DFT results

* amorphous Si2N2O, Mn on Si's site, mean over sites: DFT-HSE06 (remark: this method missed its lab check in oxides; a learned potential made the glass) vertical level above valence band (charge -1 to -2) 4.31 eV, vertical level below conduction band (charge -1 to -2) 0.37 eV, vertical level above valence band (charge -2 to -1) 2.29 eV, vertical level below conduction band (charge -2 to -1) 2.40 eV